First-principles data

compound	space group	method	remark	magnetic moment [μB/atom]
tetragonal NaSrLaW3O12	I-4	DFT-HSE06	-	0.00
InAl2Sb3	P-4m2	r²SCAN+rVV10	-	0.00
tetragonal Li5Ti7Os6	P4/mmm	r²SCAN+rVV10	-	0.00
rhombohedral Sm18Si4As17	R-3m	DFT-r2SCAN	4f moments left out	0.00
TaN	Pm-3m	DFT-r2SCAN	-	0.00
rhombohedral Ca6MgO7	R-3	DFT-r2SCAN	-	0.00
La2ThTiO7	Cmcm	DFT-HSE06	-	0.00
Al2VO5	Cmcm	DFT-HSE06	the magnetic order is undecided	0.12
monoclinic BaTiN2	P21/c	DFT-r2SCAN	-	0.00
Sr2NF	R-3m	r²SCAN+rVV10	-	0.00
trigonal Ni6Ga2O9	P-31m	r²SCAN+U	-	0.00
trigonal Hf2Pb2N	P-3m1	DFT-r2SCAN	-	0.00
HfWC2	R3m	DFT-r2SCAN	-	0.00
BPH	Cm	DFT-r2SCAN	-	0.00
monoclinic AgReTe4	P21/c	r²SCAN+rVV10	-	0.00
monoclinic Li20Al4H7F25	Cm	DFT-r2SCAN	-	0.00
rhombohedral Mg2In2Se5	R3m	r²SCAN+rVV10	-	0.00
NiGa2O4	P4122	DFT-r2SCAN	the magnetic order is undecided	0.29
orthorhombic CoRuAs2	Pmn21	DFT-r2SCAN	the magnetic order is undecided	0.00
tetragonal NiRh3Pt2	P4/mmm	DFT-r2SCAN	the magnetic order is undecided	0.30
rhombohedral ScGeH3CO3	R-3	r²SCAN+D4	-	0.00
monoclinic Tl7ReP8O16F16	C2/m	r²SCAN+rVV10	the magnetic order is undecided	0.12
tetragonal BaLuYSn2Se	I-4m2	r²SCAN+rVV10	-	0.00
tetragonal K3AuO2	P41212	DFT-r2SCAN	-	0.00